LAK on r2SCAN geometries predicts that heavily B-doped 4H-SiC (P6_3mc) with 2.08% substitution on the C sublattice (1.0×10²¹ cm⁻³) (neutral dopants periodically arranged on quasi-cubic sites (4 Si neighbors, symmetry 3m), undoped lattice constants from r2SCAN, SOC omitted) (remark: not checked against measurements; another form is close in energy, and other methods may prefer it) has a B character of the CBM of 0.5 % and a conduction-band-edge spin splitting ΔE_c (minority − majority) of 0.001 eV.